First-principles data

r²SCAN+rVV10//rev-vdW-DF2 gives the reaction Al(CH3)3* → Al(CH3)2* + CH3* on Al/Sc-terminated Al3Sc(111) precovered with 2.5 Me-amd per nm² (2.03 nm² cell, Me-amd: N,N'-dimethylacetamidinate) (remark: the same calculation in rev-vdW-DF2 missed its lab check on clean surfaces' barriers; the barrier may be too high, as the path starts above the reactants' lowest state; the surface itself rearranges; the layer rearranges into a higher form than its reference, and a lower one may exist) an E_a,rev (from separately adsorbed products) of 1.20 eV and an E_TS − E(gas-phase reactant) of -0.29 eV.

r²SCAN+rVV10 predicts that a single Pt adatom on Al(111) under 1.5% of biaxial compression (remark: this method missed its lab check on metal adatoms) has an adsorption energy relative to the free atom (negative = bound) of -6.334 eV.

CCSD(T)//ωB97X-D3(BJ) predicts that the gas-phase dissociative ionization e⁻ + Si(NH2)(NMe2)2 → Si(NH2)(NMe2) + NMe2⁺ (rearranged) + 2 e⁻ (remark: not checked against measurements) has an E_th (thermochemical, 0 K) of 7.59 eV.

r²SCAN+rVV10 predicts that the reaction Ta-O + HBr → Ta-Br + H-O of one molecule with one Ta-O bond in Ta2O5 glass (product state for one 1.89 Å Ta–O bond chosen for a low-energy transition state, attacked Ta bonded to 5 O, leaving O bonded to 2 Ta with a bond angle of 160°) (remark: a learned potential made the glass; the molecule splits at another bond first; the attacked bond doesn't fully break) has a leaving-group distance d(Ta–O_lg) at the attacked Ta of 2.07 Å, a distance from the molecule-derived Br to the attacked Ta site of 2.57 Å, a Br(molecule)–H(transferred) distance of 3.91 Å and a r(leaving O···transferred H) of 0.98 Å.

transition-state theory on r²SCAN+rVV10 predicts that the reaction O-SiH2Me* + H2O → O-SiHMe(OH)* + H2 (co-reactant's ligand exchange; following O-H* + SiH3Me → O-SiH2Me* + H2; the grafted Si is bonded to one O of the surface) on (101)-oriented alpha-cristobalite SiO2 with a silanol number of 4.9 OH/nm2 (all single silanols) (lateral cell size 1.63 nm²) (remark: this method missed its lab check on barriers) has a log10 of the barrier-crossing rate in s⁻¹ per vacant site from the gas phase at 100 °C and 1 Torr of -6.6, a log10 of the barrier-crossing rate in s⁻¹ per vacant site from the gas phase at 200 °C and 1 Torr of -5.2, a log10 of the barrier-crossing rate in s⁻¹ per vacant site from the gas phase at 300 °C and 1 Torr of -4.4, a log10 of the barrier-crossing rate in s⁻¹ per vacant site from the gas phase at 400 °C and 1 Torr of -3.8, a log10 surface reaction rate constant (s⁻¹, from the adsorbed state, 100 °C) of -5.0 and a log10 surface reaction rate constant (s⁻¹, from the adsorbed state, 200 °C) of -1.8.

r²SCAN+rVV10 predicts that the reaction La-O + NH3 → La-NH2 + H-O of one molecule with one La-O bond in La2Hf2O7 glass (at one 2.41 Å bond picked for a low transition state and for a low product, with the attacked La bonded to 6 O, and the leaving O to 1 Hf and 2 La at angles of 86° and 117° to the bond, in the product) (remark: a learned potential made the glass; other bonds change too) has a q_Bader(attacked La) of 2.13 e, a Bader charge of the leaving oxygen of -1.34 e, a net atomic charge of the molecule's N from Bader analysis of -1.39 e and a Bader charge on the transferred H atom of 0.60 e.

LAK ΔSCF on r²SCAN geometries predicts that an N atom (bonded to 5 Ta at 2.11 to 2.28 Å; 2.5 Å from the defect's centre; in the electrode's outer plane) at interstitial O (1.9 Å into the amorphous HfO2 from the electrode's outer plane) in a stack of TaN(001)/a-HfO2/TaN(001) stack with 4.8 extra O atoms per nm² (remark: atoms' shifts narrowly missed their lab check; one small model of the interface; the stack has a lower, rebuilt form; includes a wider rearrangement of the stack) has a N 1s core-electron binding energy (CEBE) from the Fermi level, with one-line calibration to experiment of 397.57 eV and a N 1s core-electron binding energy (CEBE) minus its mean inside the electrode without the defect of -0.40 eV.

rev-vdW-DF2 predicts that decomposition of C2H2* to CHC* + H* on Ru/Si-terminated RuSi(110) in the CsCl structure type, preloaded with 14.4 Si/nm² (lateral cell area: 0.97 nm²) (remark: this method missed its lab check on clean surfaces' barriers; an adsorbed state may be short-lived; the surface itself rearranges; the barrier may be too high, as the path starts above the reactants' lowest state; the barrier may be too low, as DFT didn't follow the whole path) has an E_a,rev (from separately adsorbed products) of 1.08 eV.